Task: estimate the transition-state theory on r2SCAN+rVV10 result for one H2 molecule in amorphous phase of Al3O3N (at one cell's bottleneck, in a ring of 5 Al, 1 N and 4 O atoms, centred 1.59 Å from the nearest atom of the undisturbed glass, closest contact H to O 1.40 Å) (remark: not checked against measurements; a learned potential made the glass; for the intact gas, which may also react with the glass; uncertain by an order of magnitude or more; a real film may be far more permeable).
Answer: log10 of that cell's dilute-gas permeability in mol/(m s Pa) at 25 °C -48.4, log10 of that cell's dilute-gas permeability in mol/(m s Pa) at 200 °C -35.6 and log10 of that cell's dilute-gas permeability in mol/(m s Pa) at 400 °C -29.1

Task: estimate the ωB97M-V//ωB97X-D3(BJ) result for gaseous HfCpCl (name: chloro(cyclopentadienyl)hafnium) (remark: not checked against measurements; spin-contaminated).
Answer: VDE of the anion 0.65 eV

Q: What does HISS + transition-state theory with a kT/h prefactor give for O vacancy in the vicinity of the a-In2O3/a-HfO2 interface (2.6 Å into the amorphous In2O3 from interface 2, total charge 0, reaction: the O vacancy + H2 → 2 H on its cations) (remark: one path at one site in one model; may include a change elsewhere in the stack; not checked against measurements)?
A: The log10(k_rev/s⁻¹) with zero-point energy correction at 125 °C is -5.6 and the log10(k_rev/s⁻¹) with zero-point energy correction at 400 °C is 2.2.

Q: What does rev-vdW-DF2//r2SCAN+rVV10 give for the reaction Mo(NtBu)2(NMe2)2 → Mo(NtBu)(NMe2)2* + NtBu* (Mo(NtBu)2(NMe2)2 = bis(tert-butylimido)bis(dimethylamido)molybdenum) on clean (001) surface of C54-TiSi2 (1.57 nm² cell) (remark: r2SCAN+rVV10 missed its lab check on barriers; a lower path may exist; other bonds change too; the slab has a lower form)?
A: The apparent barrier (transition state vs. separated reactants) is -3.19 eV.

Task: estimate the PBE0-D3(BJ)//ωB97X-D3(BJ) result for the gas-phase dissociative electron attachment e⁻ + B(iPr)Cl2 → B(iPr)Cl + Cl⁻ (remark: not checked against measurements).
Answer: thermochemical onset at 0 K 1.62 eV

Q: What does r2SCAN give for the point defect Sr_Hf in monoclinic HfO2 (space group P2_1/c) (net spin 0 μB at charge 0 and 1 μB at charge -1, in a metastable form at charge 0) (remark: one charge is never the lowest (negative U); the host also self-traps holes; such energies were too low in their lab check)?
A: The E_abs for hole photoemission to the valence band from q = 0 (vertical) is 4.11 eV.

Q: What does DD-r2SCAN give for the point defect Ir_i in wurtzite GaN (space group P6_3mc) (net spin 0 μB at charge +1 and 1 μB at charge 0)?
A: The charge-state transition level (+/0) referenced to the VBM is 2.39 eV and the charge-state transition level (+/0) under the CBM is 1.30 eV.

Q: What does r2SCAN+rVV10 give for perovskite SrTiO3 with 1 Bi for Sr and 1 Li for Sr in 4 formula units (lowest arrangement found, stress-free, space group Pm, pseudocubic axes a ≤ b ≤ c) (remark: not checked against measurements)?
A: The unit-cell dimension a is 3.836 Å, the b is 3.866 Å, the lattice parameter c is 3.970 Å, the V_cell/Z is 58.87 Å3, the average bond angle at anions shared by neighboring octahedra is 159.0 ° and the maximum deviation of the cell angles from 90° is 1.2 °.

Q: What does HSE06 on r2SCAN geometries give for an O atom (bonded to 1 In, 1 Ga and 2 Zn; 3.64 Å from the defect) at interstitial H (charge +1; as a hydroxyl; nearest metals Ga at 2.4 Å, In at 2.6 Å, In at 2.8 Å, Zn at 2.9 Å and Ga at 3.1 Å) in amorphous InGaZnO4 (cooled at 270 K/ps) (remark: such values missed their lab check; a learned potential made the glass)?
A: The ¹⁷O quadrupolar coupling constant C_Q is 4.27 MHz.

Q: What does r2SCAN + T-matrix and Boltzmann transport give for the point defect Y_Si in diamond cubic Si (space group Fd-3m) (charge +1, Y relaxed off the site, no free-carrier scattering, 1e20 defects/cm³) (remark: this method missed its lab check on dopants that give free carriers; rough, as its electronic state depends on the k-points; sensitive to a small gap between the defect's levels)?
A: The average phonon-defect relaxation rate 1/τ at 1 THz, mass mismatch only is 0.14 ns⁻¹, the average phonon-defect relaxation rate 1/τ at 1.5 THz, mass mismatch only is 0.87 ns⁻¹, the average phonon-defect relaxation rate 1/τ at 2 THz, mass mismatch only is 4.0 ns⁻¹, the average phonon-defect relaxation rate 1/τ at 3 THz, mass mismatch only is 110 ns⁻¹, the average phonon-defect relaxation rate 1/τ at 4 THz, mass mismatch only is 94 ns⁻¹ and the average phonon-defect relaxation rate 1/τ at 6 THz, mass mismatch only is 49 ns⁻¹.

Q: What does HSE06 give for F-doped amorphous Ga-Zn-O (one F_O, Ga:Zn = 1:5) (remark: a learned potential made the glass; not checked against measurements)?
A: The standard deviation over sites of the reaction energy for filling the O vacancy from ½F2 (charge 0 when empty, +1 when filled, Fermi level at the CBM) is 0.21 eV and the standard deviation over sites of the reaction energy for filling the O vacancy from ½F2 (charge +2 when empty, +1 when filled, Fermi level at the CBM) is 0.51 eV.

Q: What does harmonic transition-state theory on rev-vdW-DF2 give for the reaction COH* → CO* + H* on Mo(110) (remark: this method missed its lab check on barriers)?
A: The log10(k_f/s⁻¹) at 200 °C is 5.3, the log10(k_f/s⁻¹) at 300 °C is 6.7, the log10(k_f/s⁻¹) at 400 °C is 7.6 and the log10(k_rev/s⁻¹) at 300 °C, per site at unit coverages is -1.7.

Task: estimate the r2SCAN+rVV10 result for lone Pt atom on a free-standing 1H-MoS2 sheet, one layer thick, with Nb substituting for one Mo (at the transition state for passing through).
Answer: normal distance to the central plane of the 2D layer 0.32 Å, Q_B(Pt) -0.13 e, Hirshfeld magnetic moment of Pt 0.25 Bohr magnetons, total spin moment M_tot 1 Bohr magnetons, d_min(Pt–S) 2.27 Å and d_min(Pt–Mo) 2.42 Å

Task: estimate the DD-r2SCAN result for a B_Si-V_O pair in α-quartz SiO2 (net spin 1 μB at charge 0 and 0 μB at charge -1) (remark: the pair isn't bound at some charges; one vibration describes it poorly; the carrier moves to other atoms on the way, and a lower barrier may exist; such barriers missed their lab check, and real ones can be far lower).
Answer: E_b (Marcus), hole capture, q = -1 2.14 eV

Task: estimate the rev-vdW-DF2 result for the band of the C-H stretch of CH3 bonded to N (mixed with the symmetric C-H stretch of CH2 bonded to C and N; the 4th highest in wavenumber of 4 such; 2 modes per cell) at the reacting site after the step N-H* + Hf(NEtMe)4 → N-Hf(NEtMe)3* + HNEtMe on β-Si3N4(0001) with 6.0 NH2/nm² and 6.0 NH/nm² (1.5 nm² cell) (remark: not checked against measurements; the product may have lower forms).
Answer: I_IR per cell (E ⊥ surface) 2.5 km/mol

Q: What does r2SCAN with HSE06 band edges give for interstitial As in InAl7N8 (space group Cm) (an ordered alloy) (remark: a lower state may be missing; not converged with the cell's size; the host's gap may be too narrow)?
A: The charge-state transition level (0/−) referenced to the VBM is 3.14 eV and the charge-state transition level (0/−) under the CBM is 1.39 eV.

Task: estimate the optB88-vdW//rev-vdW-DF2 result for the reaction Co(cyclo[C(CHCH3)CHCHCHCH])(EtCp)* → Co(EtCp)* + cyclo[C(CHCH3)CHCHCHCH]* on Al/Co-terminated CoAl(110) (remark: this method puts whole depositions too far uphill).
Answer: ΔE of reaction with adsorbates at infinite separation -1.26 eV

Task: estimate the ωB97X-D3(BJ) result for gaseous MgCpH⁺ (doublet, cation of: (cyclopentadienyl)hydridomagnesium).
Answer: Hirshfeld charge on Mg 0.64 e, Hirshfeld partial charge on the cyclopentadienyl (Cp) ligand 0.54 e, Hirshfeld charge q of the H atom bonded only to the central Mg -0.19 e, Hirshfeld spin population on the Mg atom 0.06, Hirshfeld spin population on the Cp ligand 0.94 and Hirshfeld spin population ρ_spin of the single-atom H substituent on the central Mg 0.00

Q: What does r2SCAN+rVV10 give for one Ne atom on free-standing monolayer h-BN with a four-atom hole (one N and its three neighbours) whose 6 rim atoms are replaced by O?
A: The ΔZPE at the permeation transition state relative to the gas phase is 0.025 eV.

Task: estimate the vdW-DF2 result for the ethanethiol/Ti(0001) adsorption system with a bare substrate surface (coverage 0.84 per nm², intact) (remark: at best metastable, as a reacted form is lower in r2SCAN+rVV10).
Answer: shortest S(adsorbate)-Ti(surface) bond length 2.55 Å

Q: What does r2SCAN+rVV10//rev-vdW-DF2 give for the reaction RuCl2(CO)2* → RuCl2(CO)* + CO* on Al-terminated RuAl(100) (remark: the same calculation in rev-vdW-DF2 missed its lab check)?
A: The intrinsic activation energy of the surface step, from the adsorbed reactant is 1.55 eV.

Task: estimate the PBE0-D3(BJ)/SMD//B3LYP-D4 result for the scission of the Si-N bond of Si(OH)3-NH2 (a Si3N4 model cluster) by OH⁻ in aqueous solution (3 further explicit waters, etchant at 1 mol/L, associative path) (remark: this method missed its lab check; ωB97M-V's Si-N barriers are far below those from measured etch rates).
Answer: Gibbs free energy of activation ΔG‡ at 25 °C for the greatest climb from the reactants or any previously reached minimum 52.6 kJ mol⁻¹ and log₁₀(k_TST/s⁻¹) per bond (25 °C, [etchant] = 1 M) 3.6

Q: What does optB88-vdW//rev-vdW-DF2 give for the reaction SiHN(CH3)2* → SiN(CH3)2* + H* on Si-terminated NiSi2(111) (remark: the same calculation in rev-vdW-DF2 missed its lab check)?
A: The intrinsic activation energy of the surface step, from the adsorbed reactant is 0.51 eV.

Q: What does vdW-DF2 give for TaCl5 adsorbed on TiN(111), with a full layer of O in the places of the next N, and H on one O in three (coverage 1.08 per nm², intact) (remark: not checked against measurements; an idealized termination; a bond of the surface opens)?
A: The E_ads (negative for stable adsorption) is -1.61 eV.